Calculated properties

r2SCAN+rVV10 predicts that one Ti adatom on unsupported graphene with a four-atom hole (a C and its three first neighbours) whose 6 dangling bonds are each passivated by one H (saddle-point geometry for through-sheet diffusion) has a deformation energy of the sheet of 1.02 eV. r2SCAN gives an O atom (bonded to 2 Ga and 1 Zn; 3.80 Å from the defect) at interstitial H (charge +1; as a hydroxyl; nearest metals Zn at 2.4 Å, In at 2.6 Å, In at 2.7 Å, In at 2.8 Å and In at 2.8 Å) in a-InGaZnO4 (cooling rate 3 K/ps) (remark: not checked against measurements; a learned potential made the glass; without the cell's charged background, about 0.2 eV higher per unit of positive charge; with the core hole its sign may differ) an initial-state O 1s binding-energy shift (relative to its element's mean in the defect-free film) of 0.10 eV and an initial-state O 1s binding-energy shift (relative to the same atom without the defect) of 0.08 eV. LAK on r2SCAN geometries gives an O atom (bonded to 1 In and 2 Ga at 1.85 to 2.13 Å) in a-InGaZnO (In:Ga:Zn = 1:3:2) (no defects, quench #7) (remark: such values missed their lab check; a learned potential made the glass) a quadrupole coupling C_Q of ¹⁷O of 5.06 MHz. TASK gives the oxygen vacancy near the interface between nitrided SiO2 and the polar faces of 4H-SiC (nitrided SiO2/4H-SiC(000-1) interface 2 (C face), 5.4 Å into the a-SiO2, site coordinated by 2 Si) (remark: one site in one model; one charge is only metastable; a lower state of another sort isn't counted; the same calculation in HSE06 missed its lab check) a transition level above valence band of 4H-SiC (+1/0) of -0.14 eV. HISS gives a near-interface Si2O≡Si• center with added H in HfO2/Si(001) (in the silicon, 0.5 Å away from interface 1 with HfO2, top (001) face) (remark: one site in one model; a lower structure may be missing; the same calculation in HSE06 missed its lab check) a passivation reaction energy (negative if exothermic) exchanging atoms with H2 molecules (Fermi level at mid-gap of Si) of -1.41 eV. DD-r2SCAN gives a vacancy of Si in zinc-blende SiGe (F-43m) (an ordered alloy, net spin 2 μB at charge -2 and 1 μB at charge -3) (remark: the spin is unsure) a transition level above valence band (-2/-3) of 1.08 eV and a transition level below conduction band (-2/-3) of 0.02 eV. LDA gives polar orthorhombic (Pca21) Hf0.5Zr0.5O2 with Ce on 6.25% of the cation sites ((111) film at -2% biaxial strain, one quasi-random Hf15Zr15Ce2O64 cell, single domain, axis 1 the long one and 3 along the polarization as counted from fluorite) (remark: not checked against measurements) an elastic constant C11 of 438 GPa, an elastic constant C22 of 414 GPa, an elastic constant C33 of 385 GPa, an elastic constant C23 of 149 GPa, an elastic constant C13 of 155 GPa and an elastic constant C12 of 194 GPa. r2SCAN predicts that an added Ag atom in a-Ta36Si14N50 (starting positions at the largest voids, after relaxation, mean over sites) (remark: this method missed its lab check; a learned potential made the glass; other atoms move most in some hops; some hops don't start from their lowest state; the glass settled further at some sites; single hops understate the barrier to diffusion) has a barrier of the easiest single hop of 1.65 eV and a solution energy at the easiest hop's saddle (against bulk Ag) of 3.23 eV.